DFT results

DFT-r2SCAN run on hexagonal NiTaP [P-62m, No. 189] finished: Ni d-band centre (occupied states only) = -2.88 eV